Calculated properties

Within PET-OMat-S (machine-learned potential), body-centered cubic W is found to have an energy relative to the Pm-3n structure of -114.0 meV/atom.